{"compound": "α-cristobalite SiO2(101) with 4.9 single silanols per nm²", "system": "reaction O-H* + TiCp(OMe)3 → O-Ti(C5H5)(OMe)2* + MeOH (first ligand exchange), 1.63 nm² cell", "method": "HSE06-D3(BJ)//r2SCAN+rVV10", "vacuum-aligned lowest empty level of the slab after reaction and purge of any gaseous product [eV]": -1.77}